DFT results

We ran harmonic transition-state theory on rev-vdW-DF2 on the reaction SiHCH3* → CH3* + SiH* on Si-terminated hexagonal MoSi2(10-11) (remark: this method missed its lab check on barriers) and found that its log10 of the forward rate constant in s⁻¹ at 200 °C is 0.6, its log10 of the forward rate constant in s⁻¹ at 300 °C is 2.7, its log10 of the forward rate constant in s⁻¹ at 400 °C is 4.2 and its log10(k_rev/s⁻¹) at 300 °C, per site at unit coverages is 1.1.
We ran harmonic transition-state theory on RPBE//rev-vdW-DF2 on the Rh(111) surface step *Rh(acac)2 → *Rh(CH3C(O)CHC(CH2)O)(acac) + *H (acac: acetylacetonate) and found that its log10 of the forward rate constant in s⁻¹ at 200 °C is 10.6, its log10 of the forward rate constant in s⁻¹ at 300 °C is 11.2, its log10 of the forward rate constant in s⁻¹ at 400 °C is 11.6 and its log10(k_rev/s⁻¹) at 300 °C, per site at unit coverages is 7.8.
When SiCl3CH3* → CH3* + SiCl3* on Ru(0001) is calculated with harmonic transition-state theory on RPBE//rev-vdW-DF2 (remark: further bonds break past the saddle; the reactant is unbound in this method, so this means little), the log10 of the forward rate constant in s⁻¹ at 200 °C is 3.5, the log10 of the forward rate constant in s⁻¹ at 300 °C is 4.9 and the log10 of the forward rate constant in s⁻¹ at 400 °C is 6.0.
When MoO2* → MoO* + O* on Mo(111) is calculated with harmonic transition-state theory on optB88-vdW//rev-vdW-DF2 (remark: the same calculation in rev-vdW-DF2 missed its lab check on barriers), the log10 of the forward rate constant in s⁻¹ at 200 °C is 1.4, the log10 of the forward rate constant in s⁻¹ at 300 °C is 3.5, the log10 of the forward rate constant in s⁻¹ at 400 °C is 4.9 and the log10(k_rev/s⁻¹) at 300 °C, per site at unit coverages is 7.3.
When the decomposition of adsorbed Ta(NH)F to adsorbed TaNF and adsorbed H on the nitrogen-terminated (10-11) face of ε-TaN is calculated with harmonic transition-state theory on r2SCAN+rVV10//rev-vdW-DF2 (remark: the same calculation in rev-vdW-DF2 missed its lab check on barriers), the log10 of the forward rate constant in s⁻¹ at 200 °C is 5.9, the log10 of the forward rate constant in s⁻¹ at 300 °C is 7.1, the log10 of the forward rate constant in s⁻¹ at 400 °C is 8.0 and the log10(k_rev/s⁻¹) at 300 °C, per site at unit coverages is -0.1.
We ran harmonic transition-state theory on r2SCAN+rVV10//rev-vdW-DF2 on the reaction acac* → CH3C(CH)O* + CH3CO* on Si-terminated CoSi2(111) (acac: acetylacetonate) (remark: the same calculation in rev-vdW-DF2 missed its lab check on barriers) and found that its log10 of the forward rate constant in s⁻¹ at 200 °C is 5.4, its log10 of the forward rate constant in s⁻¹ at 300 °C is 6.5, its log10 of the forward rate constant in s⁻¹ at 400 °C is 7.2 and its log10(k_rev/s⁻¹) at 300 °C, per site at unit coverages is 1.1.
We ran harmonic transition-state theory on RPBE//rev-vdW-DF2 on the reaction Al(N(CH3)2)2(CH3)* → Al(N(CH3)2)(CH3)* + N(CH3)2* on Al-terminated Al3Ti(110) and found that its log10 of the forward rate constant in s⁻¹ at 200 °C is 4.9, its log10 of the forward rate constant in s⁻¹ at 300 °C is 6.4, its log10 of the forward rate constant in s⁻¹ at 400 °C is 7.4, its log10(k_rev/s⁻¹) at 300 °C, per site at unit coverages is 3.4 and its log10 of the reactive sticking coefficient at 300 °C is -5.2.
When the elementary step CH3CH2C* + * → CH3CHC* + H* on θ-CuAl2(001) with Al termination is calculated with harmonic transition-state theory on optB88-vdW//rev-vdW-DF2 (remark: the same calculation in rev-vdW-DF2 missed its lab check on barriers; the surface itself rearranges), the log10 of the forward rate constant in s⁻¹ at 200 °C is 2.7, the log10 of the forward rate constant in s⁻¹ at 300 °C is 4.5, the log10 of the forward rate constant in s⁻¹ at 400 °C is 5.8 and the log10(k_rev/s⁻¹) at 300 °C, per site at unit coverages is 8.1.